Calculated properties

r²SCAN gives an H atom (of a hydroxyl; nearest O at 0.973 and 2.25 Å; its O has Zn at 1.93 Å (which has 4 O), In at 2.25 Å (5 O), In at 2.33 Å (4 O)) at interstitial H (charge -1; as a hydroxyl; nearest metals Zn at 2.4 Å, Ga at 2.6 Å, In at 2.6 Å, In at 2.9 Å and Zn at 3.2 Å) in InGaZnO4 in the amorphous phase (remark: such values missed their lab check, which had only other elements; a learned potential made the glass; it may ionize in a larger cell; metals trap two of the electrons, and in HSE06 such forms are almost never as stable as charge +1; includes a lasting rearrangement of the glass) a C_Q(²H) of 0.276 MHz and a quadrupole asymmetry parameter η of 0.04.